Formula & Case & Method & Remark & Reaction energy to the adsorbed products, relative to the separated reactants [eV] & ΔE, separated reactants → separated products [eV] \\
\hline
a-HfO₂ slab with 6.7 surface OH per nm² & reaction [C6H6N]* + LaCp3 → C5H5* + [C6H6N]La(C5H5)2 (LaCp3 = tris(cyclopentadienyl)lanthanum) at a full inhibitor layer of aniline (bound by aniline + OH* → C6H6N* + H2O; 4.2 per nm²), 1.19 nm² cell & rev-vdW-DF2//r2SCAN+rVV10 & not checked against measurements; one patch of a glass that a learned potential made & 0.51 & 1.84 \\